Within r²SCAN, a substitutional antimony dopant paired with interstitial chlorine in diamond cubic Si [Fd-3m, #227] (charge 0, C1 symmetry, atom: the defect's Cl, with 1 Si and 1 Sb as neighbours) (remark: may depend on the cell's size and k-points) is found to have a largest principal self-force constant with all other atoms frozen of 19.7 eV/Å², an on-site IFC (intermediate axis, other atoms fixed) of 2.98 eV/Å² and an on-site force constant along the softest direction (all other atoms fixed) of 0.51 eV/Å². C on O's site next to Sn on Si's site in α-quartz SiO2 [P3221] (charge -1, C1 symmetry, atom: the defect's C, with 1 Si and 1 Sn as neighbours) was studied in r²SCAN, where its largest principal self-force constant with all other atoms frozen equals 32.5 eV/Å², its on-site IFC (intermediate axis, other atoms fixed) equals 13.3 eV/Å² and its on-site force constant along the softest direction (all other atoms fixed) equals 3.26 eV/Å².